Crystal & Symmetry & Case & Theory & Remark & Result & measured \\
\hline
Mg2N8Ti5 & C2/m, No. 12 & - & DFT (r2SCAN) & - & mass density 4.38 g/cm^3; energy relative to competing phases 104 meV atom⁻¹; cohesion energy 5.86 eV per atom; density of states at the Fermi level 0.10 per eV per atom & - \\
WC on 2.8 nm HfO2 and 0.4 nm SiO2, oxygen plane with 1 N, contact plane with 2 Mo and 2 Pt & - & - & our DFT code (LDA) & - & V_GS(th) 0.505 V; decimal logarithm of the gate-oxide leakage current density -7.93 A/cm²; channel charge density 2.99 10¹²/cm²; effective work function φ_eff 4.71 eV; work of separation 3.83 J m⁻² & - \\
CuScO2, doped with 10^19.3 cm⁻³ Ca, grown at 700 °C with anion share 0.6 and copper share 1 & - & - & VASP (PBEsol with hybrid band edges) & - & log10 p (cm^-3) 17.53; chemical-potential supersaturation -0.112 eV & - \\
AlNaSe2 & I4/mcm, No. 140 & - & DD-RSH-CAM with spin-orbit coupling & - & computed difference between the lowest direct and fundamental band gaps (E_dir − E_g) in DD-RSH-CAM 0.18 eV & - \\
FKOPb(001) surface & P4/nmm, No. 129 & - & HSE06, with the vacuum from r2SCAN+rVV10 & - & IP (HSE06) 5.10 eV; HSE06 electron affinity of the most stable surface 1.19 eV & - \\
Y3Si5 on Si, doped to 3 × 10²⁰ cm⁻³ & - & - & VASP (PBE) & - & n-type barrier height φ_Bn 0.0514 eV; depth at which the Fermi level lies in the slab's own bands 0.00 eV; log10 of the n-type specific contact resistivity -9.36 Ω cm² & - \\
C2RuU2 & I4/mmm, No. 139 & ISPIN = 1 & DFT (r2SCAN) & - & atomic volume 14.6 Å^3/atom & - \\
2.1% tensile-strained F/Si2/H slab with a hole sheet density of 25×10¹² cm⁻² & - & - & VASP (PBE, rigid bands) & - & bandgap Stark shift 21 meV & - \\
dimethyl(methylsulfanyl)borane (150 °C) & - & - & B3LYP-D3(BJ) saddle energies with OrbMol vibrations in transition-state theory & - & log10 selectivity towards oxide 0.52 & - \\
Al3B2LiO8 & Pmc2_1, No. 26 & - & DFT (r2SCAN) & - & enthalpy of formation -2.95 eV per atom & - \\
BaPaO3 & Pm-3m & (110) surface, another cut & DFT (r2SCAN) & - & surface formation energy 1.11 J m⁻² & - \\
potassium trichlorocadmate & Pnma, No. 62 & sulfur-for-chlorine substitution & the study of a defect (r2SCAN+rVV10, against HSE06's band edges) & - & ΔH_f of the defect at E_F = E_VBM + E_g/2 in its most favorable growth limit 0.81 eV & - \\
Br2F2Sn(001) surface & P4/mmm, No. 123 & - & rev-vdW-DF2 & - & ionization energy 7.16 eV & - \\
LaNaSe2 & R-3m, No. 166 & - & r2SCAN+rVV10 & - & mass density 4.74 g/cm^3; energy relative to competing phases -44 meV atom⁻¹; cohesion energy 4.70 eV per atom & - \\
anhydrite (calcium sulphate) & - & - & r2SCAN+rVV10 & - & enthalpy of formation -2.44 eV per atom & formation enthalpy -1432.7 kJ/mol, or -2.4748 eV/atom (298 K) \\
ThRuSi2 & Cmcm & - & DFT (r2SCAN) & - & magnetic moment 0.00 Bohr magnetons per atom & - \\
Ta2N & P-31m & (10-10) surface & DFT (r2SCAN) & - & electron work function 3.42 eV & - \\
Si supercell containing 3 additional H (structure 379716) & - & - & DFT (r2SCAN) & - & total energy change from the initial state -0.56 eV & - \\
Nb3Os & Fm-3m, No. 225 & - & DFT (r2SCAN) & - & computed band gap 0.00 eV & Nb3Os (A15, Pm-3n): band gap 0 eV (a metal, no gap) \\
MoSe2, doped with 10^17 cm⁻³ Nb, grown at 900 °C with anion share 0.7 & - & - & our DFT code (r2SCAN) & an upper limit & log10(compensating charge concentration [cm^-3]) 12 & - \\
FISn & Pnma, No. 62 & - & DFT (r2SCAN) & - & magnetic moment 0.00 Bohr magnetons per atom & - \\
Ba3BiO(110) surface & Pm-3m, No. 221 & - & DFT-PBE & - & electron work function 2.36 eV & - \\
PdSn3(100) surface & Cmce, No. 64 & - & r2SCAN+rVV10 & - & electron work function 4.56 eV & - \\
HfO2: monoclinic HfO2 with 1 Al added, and 1 Hf and 2 O removed, in charge state +1, structure 2ce5d0 & - & - & our DFT code (PBEsol) & - & total energy change from the initial state 0.11 eV & - \\